Simulation summary

Task: estimate the LAK on r2SCAN geometries result for an O atom (bonded to 1 In, 1 Ga and 2 Zn at 1.90 to 2.18 Å) in amorphous InGaZnO4 quenched at 270 K/ps (melt-quench model no. 4, without defects) (remark: such values missed their lab check; a learned potential made the glass).
Answer: oxygen-17 quadrupolar coupling C_Q -3.28 MHz